First-principles data

Cd2 O1 S1 [#26] was studied in HSE06, where its net magnetization equals 0.00 Bohr magnetons per atom.

Co1 K1 O2 [#122] was studied in PBE, where its net magnetization equals 0.00 Bohr magnetons per atom.

Within PBE, cubic perovskite TlMnCl3 [Pm-3m] is found to have a net magnetization of 0.00 Bohr magnetons per atom.

Dy4 Nd2 O9 [#8] was studied in r2SCAN (remark: 4f moments left out), where its net magnetization equals 0.00 Bohr magnetons per atom.